Simulation summary

tantalum germanide Ta3Ge2 in P4/mbm, tetragonal, (100) face, 6.8 Å film by HSE03 → theoretical E_gap 0.00 eV
calcium tungsten oxide Ca2WO5 in C2, monoclinic, (001) face, 16.1 Å film by BEEF-vdW → theoretical E_gap 3.60 eV